crystal	case	theory	remark	result
slab model of the monoclinic ZrO2 (-101) surface (P21/c, free-standing, 5 cation layers)	uncovered surfaces	r²SCAN+rVV10	not checked against measurements	average bond length of 2-fold coordinated surface O 2.01 Å; mean Bader charge of 2-coordinate oxygen at the surface -1.30 e; average bond length of 3-fold coordinated surface O 2.11 Å; mean Bader charge of 3-coordinate oxygen at the surface -1.31 e
freestanding anatase-phase (I41/amd) TiO2 nanosheet with (001) faces and 6 cation layers	uncovered surfaces	r²SCAN+rVV10	not checked against measurements	average bond length of 2-fold coordinated surface O 1.97 Å; mean Bader charge of 2-coordinate oxygen at the surface -1.10 e; average bond length of 3-fold coordinated surface O 1.94 Å; mean Bader charge of 3-coordinate oxygen at the surface -1.19 e
a free-standing (011) film of 5 cation layers cut from antipolar orthorhombic (Pbca) HfO2	indexed on a 10.0 × 5.2 × 5.0 Å cell, bare	r²SCAN+rVV10	not checked against measurements; it may have no barrier to the lower form; only metastable	average bond length of 2-fold coordinated surface O 2.03 Å; mean Bader charge of 2-coordinate oxygen at the surface -1.31 e; average bond length of 3-fold coordinated surface O 2.14 Å; mean Bader charge of 3-coordinate oxygen at the surface -1.31 e
a free-standing (001) film of 6 cation layers cut from antipolar orthorhombic (Pbca) Hf0.5Zr0.5O2	indexed on a 10.0 × 5.2 × 5.1 Å cell, Hf and Zr in alternate planes, at -1.5% biaxial strain, bare	r²SCAN+rVV10	not checked against measurements	average bond length of 2-fold coordinated surface O 1.98 Å; mean Bader charge of 2-coordinate oxygen at the surface -1.22 e; average bond length of 3-fold coordinated surface O 2.11 Å; mean Bader charge of 3-coordinate oxygen at the surface -1.29 e; average bond length of 4-fold coordinated surface O 2.17 Å; mean Bader charge of 4-coordinate oxygen at the surface -1.33 e